Computed values

We ran HSE06 hybrid DFT on Nb5C2 in C2/c and found that its computed energy band gap is 0.00 eV.

When Mn2IrN in P-6m2 is calculated with MACE-MPA-0 (machine-learned potential), the volume is 10.6 Å3/atom.

When a neutral N interstitial in Sc6AlN7 in R-3 (28-atom cell) is calculated with HSE06 hybrid DFT, the computed widest gap in the density of states around EF is 0.453 eV and the computed energy gap between occupied and unoccupied states is 0.000 eV.

We ran r2SCAN meta-GGA on a neutral phosphorus vacancy defect (v_P) (site 1 of 3) in Sr2CuNi3P4 in P-4m2 (simulation box of 30 atoms) and found that its average outward relaxation of the first-neighbor shell around the defect is 0.120 angstrom and its maximum change in position of a host atom is 0.126 angstrom.

We ran HSE06 hybrid DFT on TiWSi in Pnma and found that its density of states N(E) averaged over approximately EF ± 0.4 eV is 0.352 states/eV per atom.

We ran HSE06 hybrid DFT on Pt5Pd7 in Cm and found that its density of states N(E) averaged over approximately EF ± 0.4 eV is 1.176 states/eV per atom.

When a neutral sulfur vacancy defect (v_S) (4-fold site) in KAlS2 in C2 (32-atom supercell, referenced to the pure elements) is calculated with HSE06 hybrid DFT (remark: doubtful: it includes the strain energy of another functional's geometry), the E_form is 3.68 eV.

We ran r2SCAN meta-GGA on a (1 1 0)-oriented surface of CrTiCN in P4mm (10.4 Å thick film) (remark: doubtful) and found that its surface formation energy is 1.51 J/m^2.

We ran vdW-DF3-opt2 on a (111) slab of tantalum dihydride (TaH2) (thickness t ≈ 10 Å) (remark: doubtful: the average over energy may be far from the value at the Fermi level itself, and can even change the other way) and found that its density of states N(E) averaged over approximately EF ± 0.2 eV is 0.453 states/eV per atom.

When ordered Hf0.75Zr0.25Cl2 in Cm is calculated with DFT-LDA, the E_form is -2.03 eV/atom.

When a (10-10)-oriented surface of Y3PTe2 in P-3m1 (14.3 Å thick film) is calculated with DFT-LDA, the density of states N(E) averaged over approximately EF ± 0.2 eV is 0.559 states/eV per atom.

When MgNiSi in P4/nmm is calculated with r2SCAN meta-GGA, the unit-cell parameter a is 3.868 angstrom and the lattice parameter c is 5.975 angstrom.

We ran WC on a neutral oxygen vacancy defect (v_O) (next to 1 W) in Ba3Sc2WO9 in P-3m1 (simulation box of 30 atoms) and found that its total spin moment ms of the cell is 0.064 μ_B and its max. atomic spin moment ms is 0.033 μ_B.

We ran PET-OMat-S (machine-learned potential) on CaCo2Si2N in I4/mmm and found that its single-crystal elastic constant C44 is 63.02 GPa, its isotropic Poisson ratio (VRH) is 0.300, its longitudinal sound velocity vl (polycrystalline) is 7.107 km s⁻¹, its transverse wave speed cT in a polycrystalline solid is 3.796 km s⁻¹ and its Debye temperature derived from elastic moduli is 526.2 K.

When a copper atom occupying a palladium lattice site (Cu_Pd) in Pd2P in Fm-3m (1/16 substitution) is calculated with SCAN+rVV10 (remark: doubtful: it includes the strain energy of another functional's geometry), the substitution energy is 0.55 eV.

We ran HSE06 hybrid DFT on a (1 0 0)-oriented surface of InGaNSb in Pmn21 (9.6 Å thick film) and found that its computed lowest direct bandgap is 1.069 eV.

When W7Mo5 in Cmmm is calculated with DFT (PBEsol), the density of states N(E) averaged over approximately EF ± 0.4 eV is 0.563 states/eV per atom.

When a (11-20)-oriented surface of Mg2Pd4AuBi in R-3m (4.5 Å thick film) is calculated with HSE06 hybrid DFT, the density of states N(E) averaged over approximately EF ± 0.2 eV is 0.361 states/eV per atom.

We ran PET-OMat-S (machine-learned potential) on neutral phosphorus on the aluminum site (P_Al) (next to 2 As and 2 P) in ordered AlP0.25As0.5Sb0.25 in Amm2 (32-atom supercell, referenced to the pure elements) and found that its E_form is 2.60 eV.

When Ru3Ir2NiAl2 in P4/mmm is calculated with r2SCAN+rVV10, the density of states N(E) averaged over approximately EF ± 0.2 eV is 0.673 states/eV per atom.

When the (100) surface of CdZnSe2 in Pmn21 (8.2 Å film) is calculated with optPBE-vdW, the electron affinity χ is 4.43 eV.

We ran HSE06 hybrid DFT on a (0 1 0)-oriented surface of Nb2Co3Cu in Ama2 (12.3 Å thick film) and found that its computed energy band gap is 0.00 eV.

When CsTiO6I in P312 is calculated with r2SCAN meta-GGA, the E_form is -1.68 eV/atom.

We ran WC on a two-dimensional (2D) nanosheet of HfNbSnS6 in P312 (number of layers: 2) and found that its density of states N(E) averaged over approximately EF ± 0.2 eV is 0.239 states/eV per atom.